Computed values

Ba2V3O9 (space group P21) by PBEsol+DMFT -> largest lasting moment of a d shell in the paramagnet 0.992 μB, largest instantaneous moment of a d shell 1.577 μB
CrMn3Te8 (space group R-3m) by PBEsol+DMFT -> largest lasting moment of a d shell in the paramagnet 3.260 μB, largest instantaneous moment of a d shell 3.492 μB
2H-NbS2 by PBEsol+DMFT -> largest lasting moment of a d shell in the paramagnet 0.263 μB, largest instantaneous moment of a d shell 1.691 μB
La3FeC3 (space group Cmcm, orthorhombic) by PBEsol+DMFT -> largest lasting moment of a d shell in the paramagnet 0.468 μB, largest instantaneous moment of a d shell 1.754 μB, mass enhancement of the quasiparticles 1.337
NiCuSn2 (space group P-3m1), Al substituting for Sn, 1 in 18 by PBEsol+DMFT -> largest lasting moment of a d shell in the paramagnet 0.036 μB, largest instantaneous moment of a d shell 0.947 μB
MnGaGe (space group P4/nmm, tetragonal) by PBEsol+DMFT -> largest lasting moment of a d shell in the paramagnet 1.840 μB, largest instantaneous moment of a d shell 2.530 μB
Na2Te3Mo3O16 (space group C2, monoclinic), neutral Vac_O center (site 3 of 8), 24-atom supercell by PBEsol+DMFT -> largest lasting moment of a d shell in the paramagnet 0.896 μB, largest instantaneous moment of a d shell 1.657 μB
Fe5Ga(100) (space group Cmmm, orthorhombic), film thickness 3.9 Å by PBEsol+DMFT -> largest lasting moment of a d shell in the paramagnet 2.529 μB, largest instantaneous moment of a d shell 2.744 μB
LiZrPdIn (space group F-43m, cubic) by PBEsol+DMFT -> largest lasting moment of a d shell in the paramagnet 0.009 μB, largest instantaneous moment of a d shell 0.803 μB
NbRhCo4 (space group F-43m) by PBEsol+DMFT -> largest lasting moment of a d shell in the paramagnet 0.636 μB, largest instantaneous moment of a d shell 1.749 μB
Sc2MnS4 (space group C2/m, monoclinic), Fe_Mn center, 1 of 4 replaced by PBEsol+DMFT -> largest lasting moment of a d shell in the paramagnet 4.719 μB, largest instantaneous moment of a d shell 4.750 μB
C40 CrSi2 (space group P6222), Te substituting for Si, 1 in 18 by PBEsol+DMFT -> largest lasting moment of a d shell in the paramagnet 0.344 μB, largest instantaneous moment of a d shell 1.879 μB
Fe13Ga3 (space group Amm2, orthorhombic) by PBEsol+DMFT -> largest lasting moment of a d shell in the paramagnet 2.291 μB, largest instantaneous moment of a d shell 2.590 μB
Cr2Pd2C, (10-11)-oriented slab, film thickness ~7 Å, plane indexed on the ordered lattice by PBEsol+DMFT -> largest lasting moment of a d shell in the paramagnet 2.144 μB, largest instantaneous moment of a d shell 2.779 μB
antifluorite Li2O, Mo_Li center, 1 of 32 replaced by PBEsol+DMFT -> largest lasting moment of a d shell in the paramagnet 4.424 μB, largest instantaneous moment of a d shell 4.488 μB
H4FeO2Br2 (space group C2/m, monoclinic) by PBEsol+DMFT -> largest lasting moment of a d shell in the paramagnet 3.869 μB, largest instantaneous moment of a d shell 3.887 μB